DFT results

compound; system; theory; remark; thermodynamic transition level ε(+2/0) relative to the valence band maximum of amorphous HfSiO4 [eV]; E_CBM(a-HfSiO4) − ε(+2/0) [eV]
an O vacancy near the interface of HfSiO4 on Si(001); 0.4 Å into the amorphous HfSiO4 from interface 1, the upper (001) face of Si against HfSiO4, at a site bonded to 1 Hf + 1 Si; HSE06 hybrid DFT; "one site in one model; one charge is only metastable; a lower structure may be missing; this method missed its lab check"; 2.73; 3.17